[RPBE at r2SCAN's lattice] zinc-blende CdTe (F-43m), In on Cd's site next to P on Te's site, charge 0, C3v symmetry, local vibrational mode: the highest of 2, mainly a stretch of In-P: vibrational wavenumber in the harmonic approximation using a cell with 64 sites and a single k point = 310 1/cm
[rev-vdW-DF2] MoOBr* → MoBr* + O* on Si-terminated Mo3Si(110) with 17.7 Si/nm² preadsorbed, in-plane cell area 1.35 nm² (remark: this method missed its lab check on clean surfaces' barriers; the surface itself rearranges; an adsorbed state may be short-lived; the saddle has no imaginary mode on a rigid slab; the search may have missed a lower arrangement of the layer): reverse activation barrier from the separately adsorbed products = 1.43 eV
[LAK on r2SCAN geometries] amorphous In-Zn-O with In:Zn = 1:3, O atom (bonded to 2 In and 2 Zn; to 1 In and 2 Zn without the defect; 3.99 Å from the defect) at an O vacancy holding two H (charge 0; as two H on metals; the missing O was bonded to 1 In and 3 Zn; nearest metals In at 2.0 Å, Zn at 2.1 Å, Zn at 2.1 Å, Zn at 2.3 Å and In at 3.3 Å) (remark: such values missed their lab check; a learned potential made the glass): ¹⁷O quadrupolar coupling constant C_Q = -1.57 MHz
[r2SCAN molecular dynamics] HCl-modified α-quartz SiO2(0001) (initially bare, siloxane-bridged, 3.5 HCl/nm²), recoil ejection of H from the surface, one trajectory with 5.906 eV imparted along the outward normal to the topmost atom, H, held to the surface by 1 H-O bond, 1.44 nm² surface cell at 0 K: kinetic energy of the hydrogen atom's motion normal to the surface at 1.73 fs into the trajectory = 3.54 eV, kinetic energy of the hydrogen atom's motion normal to the surface at 4.29 fs into the trajectory = 1.07 eV, kinetic energy of the hydrogen atom's motion normal to the surface at 9.49 fs into the trajectory = 0.32 eV, kinetic energy of the hydrogen atom's motion normal to the surface at 16.7 fs into the trajectory = 0.25 eV, kinetic energy of the hydrogen atom's motion normal to the surface at 23.25 fs into the trajectory = 0.25 eV
[DFT-r2SCAN] Ni3Al (Pm-3m), L12 structure, in tension along [100], other stresses relaxed (remark: not checked against measurements; in PBEsol an instability sets in before the peak): engineering strain at the peak of the tensile stress–strain curve = 30 %
[r2SCAN+rVV10] reconstruction of the F-bearing fluorinated (-111) facet of m-HfO2, after HF adsorption (0.8 molecules nm⁻²), surface area of 1.31 nm² per cell (remark: a rebuilt layer, which a real surface needn't reach): vacuum level shift relative to the unmodified surface, referenced to the electrostatic potential deep in the slab = -0.36 eV
[DFT-r2SCAN] cubic GaAs, defect pair of antisite As on the Ga sublattice and a C substitutional on As, charge +1, C3v symmetry, local vibrational mode: the highest of 2, 2-fold degenerate: harmonic vibrational frequency = 517 1/cm, vibrational wavenumber in the harmonic approximation using a cell with 64 sites and a single k point = 523 1/cm, harmonic frequency with ¹³C substituted for ¹²C at the defect C atom = 498 1/cm
[r2SCAN on HSE06 geometries] hexagonal BN, defect pair of antisite N on the B sublattice and interstitial H, at the measured lattice, charge 0, spin 1/2, about Cs symmetry, nucleus: N with 1 H at 1.00 Å and 2 B at 1.42 Å, 2.41 Å from the atom with the most spin (remark: the sign means little, as η is near 1): ¹⁴N NQCC = 1.86 MHz
[r2SCAN with half a core hole] amorphous In-Ga-O with In:Ga = 2:1, O atom (neighbours Ga at 1.92 Å (which has 5 O), In at 2.09 Å (5 O), In at 2.18 Å (6 O)), defect-free, melt-quenched sample 4, broadened by 1 eV, energy scale aligned to the experimental peak of ZnO (remark: not checked against measurements; a learned potential made the glass): absolute height of the 1st of 2 peaks in the oxygen K-edge absorption spectrum = 0.78 Mb, O K-edge XANES peak height (absolute cross section, 2nd of 2 peaks) = 1.26 Mb
[RPBE//rev-vdW-DF2] SiHI2 adsorbate on a tetragonal MoSi2(112) slab with Si termination and a pre-existing I adlayer of 5.6 atoms nm⁻², in-plane cell area 1.24 nm² (remark: the same calculation in rev-vdW-DF2 missed its lab check on clean surfaces; the surface itself rearranges; the layer rearranges into a higher form than its reference, and a lower one may exist; an adsorbed state may be short-lived; the search may have missed a lower arrangement of the layer): ΔE_ads relative to the clean surface (positive = weaker adsorption) = 2.14 eV
[r2SCAN+rVV10//rev-vdW-DF2] Al(CH3)2Cl adsorbed on Al/Co-terminated CoAl(110) precovered with 14.3 Al per nm², 0.91 nm² cell (remark: the same calculation in rev-vdW-DF2 missed its lab check on clean surfaces; it may split as it lands; the slab's lower magnetic state isn't used): adsorbate binding energy (negative = attractive) = -1.78 eV
[DFT-r2SCAN] In_Hf point defect close to the interface of amorphous HfO2 on amorphous In2O3, 1.3 Å from interface 1 in a-HfO2, coordinated by 6 O (remark: one site in one model; a metastable level in HSE06; not converged with the cell's size; the same calculation in HSE06 missed its lab check): 0/-1 CTL referenced to the VBM of amorphous In2O3 = 0.42 eV
[ωB97M-V/C-PCM//B3LYP-D4 with no outer waters] reaction of [Ir(H2O)6]³⁺ with C6H4N3⁻ in water to give [Ir(C6H5N3)(OH)(H2O)4]²⁺ and H2O, ligand, in any protonation state: benzotriazole (remark: the same calculation in ωB97M-V/SMD missed its lab check): log10 K_assoc at T = 25 °C = 32.6
[HISS] N dangling bond (two Si back-bonds) carrying added F in the interface region of Si3N4 on polar GaN, 2.7 Å into amorphous Si3N4 from interface 1 (Ga face, (0001), of GaN) (remark: one site in one model; the site was built around H, so may be tight; a lower structure may be missing; not checked against measurements): E_b vs. free F atom (E_F = E_V of GaN, positive when bound) = 1.06 eV
[DFT-r2SCAN] additional S atom in a-Ta2N, in one cell, at the highest saddle of the easiest endless path, with nearby atoms Ta 2.35, Ta 2.40, Ta 2.41, Ta 2.44, Ta 2.60, N 2.68, Ta 2.68 Å away (remark: a learned potential made the glass): AIM charge of S = -1.35 e, approximate partial volume of S = 21.8 Å³, max. displacement u_max of the host atoms (reached by N) = 1.74 Å
[ωB97M-V//r2SCAN+rVV10] clean InAs(110), reaction MeOH → OMe* + H* (dissociative adsorption), A = 1.57 nm² per surface cell (remark: r2SCAN+rVV10 missed its lab check on barriers): E_a (relative to the adsorbed state) = 1.75 eV, apparent activation energy (TS relative to the separated reactants) = 0.83 eV, barrier for the reverse reaction = 0.61 eV
[ωB97X-D3(BJ)] gaseous Co(CO)(NO)(thf)⁻, doublet, in loosely held pieces, anion of: carbonyl(nitrosyl)(tetrahydrofuran)cobalt: minimum Co-C distance = 1.716 Å, R_Co–N = 1.791 Å
[rev-vdW-DF2] bare rutile GeO2(110), ordered monolayer of the sulfonic acid C8H18O3S (R-SO3H → RSO3* + H*, R = octyl, H* on a surface anion), 3.74 molecules/nm², 2 per cell (remark: not checked against measurements; sensitive to the slab's thickness): per-molecule reaction energy ΔE_r (from the uncoated surface and gaseous reactant, ΔE_r < 0 favorable) = -2.52 eV, area-normalized reaction energy with respect to the uncoated substrate and the vapor (negative values favorable) = -9.4 eV/nm²
[G0W0@ωB97X-D3(BJ)//ωB97X-D3(BJ)] gaseous Ir(C2H4)(CO), name: carbonyl(ethylene)iridium (remark: not checked against measurements): binding energy of occupied level 1 counted down from the HOMO, degenerate levels counted once = 7.7 eV, binding energy of occupied level 2 counted down from the HOMO, degenerate levels counted once = 8.2 eV, binding energy of occupied level 3 counted down from the HOMO, degenerate levels counted once = 8.5 eV, binding energy of occupied level 4 counted down from the HOMO, degenerate levels counted once = 8.6 eV, binding energy of occupied level 5 counted down from the HOMO, degenerate levels counted once = 9.1 eV, binding energy of occupied level 6 counted down from the HOMO, degenerate levels counted once = 9.2 eV
[ωB97M-V//ωB97X-D3(BJ)] vapor-phase conversion of NiCl2 and SiH2I2 into NiClI and SiH2ClI by exchange of ligands (remark: not checked against measurements): ΔH‡(298 K) relative to separated reactants on the triplet surface = 5.4 kJ mol⁻¹
[PBEsol ΔSCF on r2SCAN+rVV10 geometries] OH- and H-passivated Ge(100)-2×1 (one of each per dimer, OH lining one side of the row and H the other), C atom (in C2H6In; bonded to 3 H and In; one of 2 alike) of the adsorbed product of the step O-H* + InMe3 → O-InMe2* + CH4, adsorbed at a surface density of 0.78 × 10¹⁴ per cm² (remark: its lab check passed, but had no case like this; the product may have lower forms): C 1s BE (vs. E_vac of the adsorbate-free surface, one-point calibration to experiment) = 288.49 eV
[ωB97M-V/SMD//B3LYP-D4] water attack on the Si-O linkage in the SiF3-OSi(OH)3 cluster (a model of SiO2), assisted by acetic acid, in aqueous solution, associative alternative to the lowest reaction path identified, at 1 M etchant with 3 more explicit waters (remark: this method missed its lab check): Δ‡G at 25 °C (greatest increase from the reactants or any preceding local minimum) = 37.0 kJ mol⁻¹
[DFT-r2SCAN] interstitial O near the interface of amorphous Al2O3 on bixbyite In2O3(001), 2.7 Å into the amorphous Al2O3 from interface 2, bonded to 1 Al + 1 In + 1 O at charge +2, bonded to 2 Al + 2 In at charge -2 (remark: one site in one model; not converged with the cell's size; its depth differs with its charge; the same calculation in HSE06 missed its lab check): effective correlation energy U for defect charge q = +1 = -0.12 eV
[DFT-r2SCAN] amorphous In-Zn-O with In:Zn = 1:2, O atom (bonded to 1 In and 3 Zn; 3.10 Å from the defect) at an O vacancy holding one H (charge -1; as H on metal; the missing O was bonded to 2 In and 2 Zn; nearest metals Zn at 1.9 Å, In at 2.1 Å, Zn at 2.4 Å, In at 2.5 Å and Zn at 2.9 Å) (remark: such values missed their lab check; a learned potential made the glass; it may ionize in a larger cell; metals trap two of the electrons, and in HSE06 such forms are almost never as stable as charge +1; includes a lasting rearrangement of the glass): ¹⁷O quadrupolar coupling constant C_Q = 3.39 MHz, quadrupolar asymmetry = 0.15
[HSE06 ΔSCF on r2SCAN+rVV10 geometries] wurtzite ZnO(10-10) face after fluorination to 11.9 F atoms per nm², I atom (bonded to 2 Zn of the surface) of reacted SiH2I2 (split into FH2ISi (with F from the slab, with no bond to the surface) and I (on Zn)), adsorbed at a surface density of 0.75 × 10¹⁴ per cm² (remark: its lab check passed, but had no case like this; the surface is metastable, as it has a lower form; other products may be lower): I 3d5/2 BE (vs. E_vac of the adsorbate-free surface, one-point calibration to experiment) = 626.64 eV
[LAK on r2SCAN geometries] amorphous indium gallium zinc oxide with an atomic ratio of In:Ga:Zn = 1:1:4, H atom (of a hydroxyl; nearest O at 0.964 and 2.78 Å; its O has Zn at 2.04 Å (which has 4 O), Zn at 2.16 Å (6 O), Zn at 2.19 Å (4 O)) at interstitial H (charge -1; as a hydroxyl; nearest metals Zn at 2.5 Å, Zn at 2.7 Å, Zn at 2.8 Å, Zn at 2.8 Å and Ga at 3.0 Å) (remark: such values missed their lab check, which had only other elements; a learned potential made the glass; metals trap two of the electrons, and in HSE06 such forms are almost never as stable as charge +1): electric quadrupole coupling constant C_Q of the ²H nucleus = 0.313 MHz, quadrupolar asymmetry = 0.03
[rev-vdW-DF2] amorphous InGaZnO4 with 6.9 OH per nm², band of the scissor of SiH2 bonded to N and O (mixed with the C-C stretch of CH3 bonded to C; one mode per cell) at the reacting site before the step O-SiH2(NEt2)* + H2O → O-SiH2(OH)* + HNEt2 (earlier: SiH2(NEt2)2 binds at O-H and loses NEt2 as HNEt2), 1.2 nm² cell (remark: such values missed their lab check in r2SCAN+rVV10; one small patch, and a learned potential made the glass): harmonic frequency = 889 1/cm
[r2SCAN-D4//ωB97X-D3(BJ)] the reactant complex of the gas-phase protolysis Ir(acac)(cod) + HCOOH → Ir(HCOO)(cod) + Hacac, singlet; Hacac: acetylacetone (enol), acac: acetylacetonate, cod: 1,5-cyclooctadiene (remark: not checked against measurements): enthalpy relative to the separated reactants at 298 K = -37.4 kJ mol⁻¹
[transition-state theory with Eckart tunneling on PBE0-D3(BJ)//ωB97X-D3(BJ)] gas-phase reaction SiI3OCH3 + HI → SiI4 + CH3OH (remark: the same calculation in ωB97M-V missed its lab check on rates): decadic logarithm of the reaction rate constant in cm³ per molecule per second at 100 °C in the high-pressure limit = -26.9, decadic logarithm of the reaction rate constant in cm³ per molecule per second at 200 °C in the high-pressure limit = -24.2, decadic logarithm of the reaction rate constant in cm³ per molecule per second at 300 °C in the high-pressure limit = -22.5, decadic logarithm of the reaction rate constant in cm³ per molecule per second at 400 °C in the high-pressure limit = -21.2
[HSE06 at r2SCAN's lattice] C-type Sc2O3, defect pair of an Al substitutional on Sc and an Al substitutional on Sc, charge +1, C1 symmetry, atom: the defect's Al with the shorter distance to its nearest O, with 5 O as neighbours: Einstein frequency along the stiffest axis (all other atoms fixed) = 440 1/cm
[DFT-r2SCAN] YAG (Al5Y3O12), Li substitutional on Al, at the 24d position, 4 × O at ⟨d⟩ = 1.77 Å (remark: this charge state isn't settled): d_min(Li–O), q = +2 = 1.75 Å, Li off-site displacement, q = +2 = 1.27 Å, d_min(Li–O), q = +1 = 1.76 Å, Li off-site displacement, q = +1 = 0.73 Å, d_min(Li–O), q = -1 = 1.85 Å, Li off-site displacement, q = -1 = 0.18 Å
[PBEsol ΔSCF on r2SCAN+rVV10 geometries] bare NiSi(010), in the setting Pnma, whose b is the shortest axis, Al atom (bonded to C and 2 Cl, and to Si of the surface) of intact adsorbed AlMeCl2, coverage 0.89 per nm² (remark: its lab check passed, but had no case like this; the thin slab distorts; the surface is metastable, as it has a lower form; its calibration, in a metal, may not carry over; at best metastable, as a reacted form is lower): E_B(Al 2p3/2) (E_F = 0, calibrated to one experimental line) = 73.45 eV